Calculated properties

Within PET-OMat-S+D3(BJ) (machine-learned potential), a Co_{Ga} center (site 2 of 2) in defect chalcopyrite zinc gallium sulfide (substituted fraction x = 1/10) is found to have an energy of substitution of 2.09 eV.
Within PET-OMat-S (machine-learned potential), Zn substituting for Al (site 1 of 2) in TiNbRu4Al2 [P4/mmm] (1 in 8) is found to have an energy of substitution of 1.74 eV.